Computed values

## a single Sb adatom on θ-TaN(0001), with a full layer of NH in the places of the next N
rev-vdW-DF2 results
remark: not checked against measurements; an idealized termination
adatom adsorption energy, E_ads = E(slab+atom) − E(slab) − E(atom): -1.051 eV

## adsorbed H monomer on ML 1T-ZrS2
r²SCAN+rVV10 results
remark: not checked against measurements; may depend on the cell and k-mesh
adatom adsorption energy, E_ads = E(slab+atom) − E(slab) − E(atom): -1.546 eV

## a single Ge adatom on Si(100)-(2×1), with one H on each dimer atom
r²SCAN+rVV10 results
remark: not checked against measurements
adatom adsorption energy, E_ads = E(slab+atom) − E(slab) − E(atom): -2.548 eV

## Na adatom on Al(100)
GGA-PBEsol results
remark: the same calculation in r2SCAN+rVV10 missed its lab check on metal adatoms
adatom adsorption energy, E_ads = E(slab+atom) − E(slab) − E(atom): -1.757 eV

## isolated Al adatom on Pt(111) under 3% biaxial tensile strain
r²SCAN+rVV10 results
remark: this method missed its lab check on metal adatoms; the slab's magnetism may be an artefact
adatom adsorption energy, E_ads = E(slab+atom) − E(slab) − E(atom): -5.472 eV

## single Au adatom on graphene under 3% of biaxial tension
rev-vdW-DF2 results
remark: the same calculation in r2SCAN+rVV10 missed its lab check on metal adatoms
adatom adsorption energy, E_ads = E(slab+atom) − E(slab) − E(atom): -0.436 eV

## adsorbed Cl monomer on ML 1T-HfS2
GGA-PBEsol results
remark: not checked against measurements
adatom adsorption energy, E_ads = E(slab+atom) − E(slab) − E(atom): -1.198 eV

## isolated Co adatom on one Ir layer pseudomorphic with Cu(111)
RPBE results
remark: the same calculation in r2SCAN+rVV10 missed its lab check on metal adatoms; probably depends on the cell's size; the added element's arrangement is assumed
adatom adsorption energy, E_ads = E(slab+atom) − E(slab) − E(atom): -3.405 eV